Crystal; Case; Functional; Remark; Slab kinetic energy at 1.3 fs [eV]; Slab kinetic energy at 24 fs [eV]; Slab kinetic energy at 44.4 fs [eV]; Slab kinetic energy at 65.1 fs [eV]; Slab kinetic energy at 88.1 fs [eV]; Slab kinetic energy at 93.9 fs [eV]
uncovered Pt(111) substrate; one impact of a neutral 6.8 eV Xe atom, incident at 30° from the normal, on a line that passes 1.18 Å from Pt at the top and 1.58 Å from Pt at the top, slab at 0 K, depths below the host's highest atom, negative above it; r2SCAN molecular dynamics; one trajectory, not a mean; 0.00; 0.00; 0.00; 0.01; 0.37; 0.83